DFT results

compound  space group  method  result
CsRb₂KI₄  P2/m  r2SCAN+rVV10  field gradient Vzz (Cs) -1.42 ×10²¹ V/m²; field gradient's asymmetry (Cs) 0.23; quadrupole coupling size (Cs) 0.118 MHz; highest NQR line (Cs) 0.025 MHz; field gradient Vzz (K) 0.21 ×10²¹ V/m²; field gradient's asymmetry (K) 0.34
CsNiIrBr₆  P312  r2SCAN+U+rVV10  field gradient Vzz (Cs) -8.54 ×10²¹ V/m²; field gradient's asymmetry (Cs) 0.00; quadrupole coupling size (Cs) 0.708 MHz; highest NQR line (Cs) 0.152 MHz; field gradient Vzz (Ni) 0.61 ×10²¹ V/m²; field gradient's asymmetry (Ni) 0.00
LiPdPb  P63/mmc  DFT (r2SCAN)  field gradient Vzz (Li) 0.03 ×10²¹ V/m²; field gradient Vzz (Pd) 3.77 ×10²¹ V/m²; field gradient's asymmetry (Pd) 0.00; quadrupole coupling size (Pd) 60.2 MHz; highest NQR line (Pd) 18.0 MHz; field gradient Vzz (Pb) 28.2 ×10²¹ V/m²
V2Ni5Pt5  C2/m  DFT (r2SCAN)  field gradient Vzz (V) 1.52 ×10²¹ V/m²; field gradient's asymmetry (V) 0.82; quadrupole coupling size (V) 1.91 MHz; highest NQR line (V) 0.379 MHz